gaseous SiMe3(CH2tBu), name: trimethyl(neopentyl)silane / binary-encounter-Bethe (BEB) theory on G0W0 levels//ωB97X-D3(BJ) (remark: this method missed its lab check) / maximum of the total ionization cross section σ_ion(E) for electron collisions: 28.1 Å²